DFT results

Compound  Case  Theory  Remark  Result
dissociation of adsorbed Si2H6 into adsorbed SiH3SiH2 and H on Si-precovered Ru(10-15) (5.9 Si atoms per nm²)  1.35 nm² cell  optB88-vdW//rev-vdW-DF2  the same calculation in rev-vdW-DF2 missed its lab check on clean surfaces' barriers  apparent activation energy relative to the gas-phase reactant -3.08 eV
reaction Mo(acac)3* → Mo(CH3C(O)CC(CH3)O)(acac)2* + H* on Mo(110) predosed with 14.3 Al per nm²  1.75 nm² cell, acac: acetylacetonate  optB88-vdW//rev-vdW-DF2  the same calculation in rev-vdW-DF2 missed its lab check on clean surfaces' barriers  apparent activation energy relative to the gas-phase reactant -1.16 eV
reaction TiCpCl3* → Ti(cyclo[CCHCHCHCH])Cl3* + H* on Si-terminated C54-TiSi2(111) precovered with 5.1 I per nm²  1.36 nm² cell  RPBE//rev-vdW-DF2  the barrier may be too high, as the path starts above the reactants' lowest state; the surface itself rearranges; the layer rearranges into a higher form than its reference, and a lower one may exist  apparent activation energy relative to the gas-phase reactant 3.15 eV; ΔE_TS relative to the clean surface (gas-phase reference for both) 1.42 eV
reaction Rh(cod)(Cp)* → Rh(cod)* + (Cp)* on Rh(211) precovered with 11.2 H per nm²  1.78 nm² cell, cod: 1,5-cyclooctadiene  optB88-vdW//rev-vdW-DF2  the same calculation in rev-vdW-DF2 missed its lab check on clean surfaces' barriers; the barrier may be too high, as the path starts above the reactants' lowest state  apparent activation energy relative to the gas-phase reactant -1.41 eV; ΔE_TS relative to the clean surface (gas-phase reference for both) 1.48 eV